{"formula": "Cs3ClBr2", "sg": "P-3m1", "xc": "r2SCAN-L", "cell volume per atom [Å³/atom]": 46}
{"formula": "Pt2PdFe9", "sg": "P4/mmm", "xc": "r2SCAN", "density of electronic states g(E) within roughly 0.4 eV on either side of the Fermi level [states/eV per atom]": 0.862, "spin polarization around the Fermi energy [%]": -69.33, "highest spin moment of any atom [μB]": 2.961}
{"formula": "SiC2N4", "sg": "Pn-3m", "case": "(111) biaxial strain, ε = +1.2%", "xc": "HSE06", "lowest photon energy hν with α ≥ 10 μm⁻¹ [eV]": 5.769, "reflectance at 589 nm [%]": 5.391, "RI at 589 nm": 1.605, "extinction coefficient at 589 nm": 0.000, "RI at 193 nm": 2.386, "extinction coefficient at 193 nm": 1.280}
{"formula": "TaTiCo4Al2", "sg": "P4/mmm", "xc": "OFR2", "cell volume per atom [Å³/atom]": 12}